Simulation summary

La$_{3}$TiAl$_{2}$O$_{9}$ (P-3m1), biaxial ε$_{∥}$ = +3%, (11-20) plane by DFT-PBEsol -> total magnetic moment per atom 0.1 μB/atom